missing oxygen atom in a low-density amorphous InGaZnO4 network of 4.75 g/cm³, number of atoms: 168, sample index: 8, Fermi level: CBM, reference: ½O2; DFT-r2SCAN (remark: a learned potential made the glass; not checked against measurements); lowest defect formation energy over all sites, charge state 0: 2.70 eV
interstitial H in amorphous Ga-Zn oxide (Ga:Zn = 5:1), 174-atom sample no. 7, Fermi level at the conduction band minimum, against ½H2; DD-PBE0 (remark: a learned potential made the glass; not checked against measurements); lowest defect formation energy over all sites, charge state +1: 0.50 eV; most-stable-site formation energy (charge -1, only hydridic H counted at -1): 0.00 eV
V_O in a-In-Ga-Zn-O (In:Ga:Zn = 2:1:1), number of atoms: 171, sample index: 2, Fermi level: CBM, reference: ½O2; HISS (remark: a learned potential made the glass; not checked against measurements); lowest defect formation energy over all sites, charge state 0: 2.88 eV
H interstitial in amorphous In-Ga-O (In:Ga = 2:1), number of atoms: 180, sample index: 7, Fermi level: CBM, reference: ½H2; HISS (remark: a learned potential made the glass; not checked against measurements); lowest defect formation energy over all sites, charge state +1: -1.34 eV; most-stable-site formation energy (charge -1, only hydridic H counted at -1): 0.11 eV; most-stable-site formation energy (charge -1, OH plus two adjacent trapped electrons): 0.74 eV
H interstitial in amorphous In-Ga-O (In:Ga = 1:5), number of atoms: 180, sample index: 1, Fermi level: CBM, reference: ½H2; DD-PBE0 (remark: a learned potential made the glass; not checked against measurements); lowest defect formation energy over all sites, charge state +1: 0.02 eV; most-stable-site formation energy (charge -1, only hydridic H counted at -1): 0.01 eV
an O vacancy in amorphous Ga-Zn oxide (Ga:Zn = 2:1), 168-atom sample no. 7, Fermi level at the conduction band minimum, against ½O2; HSE06 (relaxed in HSE06) (remark: a learned potential made the glass; not checked against measurements); lowest defect formation energy over all sites, charge state 0: 2.95 eV
O-site vacancy in the amorphous phase of In2O3, number of atoms: 180, sample index: 5, Fermi level: CBM, reference: ½O2; DFT-HSE06 (remark: a learned potential made the glass; not checked against measurements); lowest defect formation energy over all sites, charge state +2: 0.74 eV; lowest defect formation energy over all sites, charge state 0: 2.24 eV
interstitial H in amorphous In-Ga-Zn-O with an In:Ga:Zn atomic ratio of 1:2:1, number of atoms: 171, sample index: 4, Fermi level: CBM, reference: ½H2; HISS (remark: a learned potential made the glass; not checked against measurements); lowest defect formation energy over all sites, charge state +1: -0.65 eV; most-stable-site formation energy (charge -1, only hydridic H counted at -1): 0.38 eV